DFT results

amorphous InGaZnO4 of low density (5.53 g/cm³), O atom (bonded to 1 Ga and 3 Zn at 1.89 to 2.20 Å), defect-free, quenched sample 3 by LAK on r²SCAN geometries (remark: such values missed their lab check; a learned potential made the glass) => oxygen-17 quadrupolar coupling C_Q -1.66 MHz